Simulation summary

We ran optB86b-vdW on orthorhombic FeNi7B4 (space group #35) (remark: doubtful: it includes the strain energy of another functional's geometry) and found that its E_f is -0.28 eV/atom.

We ran HSE on orthorhombic PtAu4Cu3 (space group #47) and found that its E_f is -0.08 eV/atom.

When orthorhombic LaPtGa2 (space group #65) is calculated with PET-OMat-S (machine-learned potential), the E_f is -0.85 eV/atom.

When Au2GeSe3 (space group Cc) is calculated with r2SCAN+D3(BJ) (remark: doubtful: it includes the strain energy of another functional's geometry), the E_f is -0.10 eV/atom.

When LuTiZr6 (space group P-6m2) is calculated with SCAN (remark: doubtful: it includes the strain energy of another functional's geometry), the E_f is 0.03 eV/atom.

We ran r²SCAN on LiTiSn2O6 (space group I4/m) and found that its E_f is -1.87 eV/atom.

We ran HSE on tetragonal Lu2Pt2In (space group #127) and found that its E_f is -1.22 eV/atom.

We ran TM on tetragonal ZrAg5 (space group #123) (remark: doubtful: it includes the strain energy of another functional's geometry) and found that its E_f is 0.01 eV/atom.

When trigonal TaHf7N4 (space group #156) is calculated with DFT-LDA (remark: doubtful: it includes the strain energy of another functional's geometry), the E_f is -1.46 eV/atom.

When MgZrCo2 (space group Fm-3m) is calculated with PET-OMat-S (machine-learned potential), the E_f is -0.19 eV/atom.

We ran r²SCAN on trigonal Ba2ZnO3 (space group #164) and found that its E_f is -2.05 eV/atom.

When tetragonal CuScOTe (space group #129) is calculated with r²SCAN, the E_f is -1.86 eV/atom.

When trigonal SrMnWO6 (space group #149) is calculated with r2SCAN+rVV10, the E_f is -2.59 eV/atom.

When tetragonal V2Sn (space group #139) is calculated with rSCAN, the E_f is -0.09 eV/atom.

We ran optB88-vdW on tetragonal Sc6AlGaO (space group #131) (remark: doubtful: it includes the strain energy of another functional's geometry) and found that its E_f is -1.02 eV/atom.

When orthorhombic Sn2CdO3 (space group #31) is calculated with DFT-LDA (remark: doubtful: it includes the strain energy of another functional's geometry), the E_f is -1.20 eV/atom.